Formula; Space group; Theory; Distance to the next valence band [eV]
Li2Sn(OH)6; P21/c, No. 14; r2SCAN; 0.00
CsKCl2F2; I4mm, No. 107; r2SCAN; 0.00
Rb2LuSi4O10F; P21/m, No. 11; r2SCAN; 0.00
C2H14B2N2; P21/c; r2SCAN+rVV10; 0.00